Computed values

According to PBE+D3(BJ), Al2SbAs [Pmc2_1, No. 26] ((1+1) SL) has a volume of 25.8 Å³ per atom.
According to PET-OMAD-S (machine-learned potential), In6AsPSb4 [P3m1] (1 + 1 superlattice) has a GH of 21.41 GPa, a Hill Young's modulus EH of 55.56 GPa, an elastic stiffness constant C11 of 77.93 GPa, an elastic stiffness constant C12 of 30.60 GPa, an elastic stiffness constant C13 of 27.39 GPa and an elastic stiffness constant C33 of 85.05 GPa.
At the MACE-MPA-0 (machine-learned potential) level, SrSeS [Cmme, No. 67] ((2+2) SL) shows a volume of 29.1 Å³ per atom.
At the rSCAN level, Mo2W2S4Se3Te [Pm, No. 6] ((1+1) SL) (remark: doubtful) shows a conduction-band effective mass of 0.50 m0.
According to r2SCAN+D3(BJ), a 2D sheet of InS (bilayer, one layer rotated by 180°, S at the hollow site) has an ionisation energy of 6.34 eV.
According to PBE+D3(BJ), a 2D sheet of WS2 (bilayer, 180° twist, S on top of S) has an electron affinity (EA) of 3.81 eV.
According to MACE-MPA-0 (machine-learned potential), CuPt-ordered InAlP2 has a volume of 23.6 Å³ per atom.
According to MACE-MPA-0 (machine-learned potential), WSiC2 [P6_3mc, No. 186] has an elastic stiffness constant C44 of 79.88 GPa and a max. Γ phonon freq. (computed cell) of 697.8 1/cm.